The reaction Nb-O + CH3OH → Nb-OCH3 + H-O of one molecule with one Nb-O bond in vitreous Nb<sub>2</sub>O<sub>5</sub> (at one 1.83 Å bond picked as typical, with the attacked Nb bonded to 5 O, and the leaving O to 2 Nb at an angle of 136° to the bond, at the transition state) was studied in r2SCAN+rVV10 (remark: a learned potential made the glass; other bonds change too; the attacked bond doesn't fully break; the search may have missed a lower form), where its Bader charge on the attacked Nb atom equals 2.80 e, its Bader effective charge of the departing O atom equals -1.21 e, its QTAIM charge of the molecule's O atom equals -1.19 e and its atoms-in-molecules (AIM) net charge of the transferred hydrogen equals 0.65 e.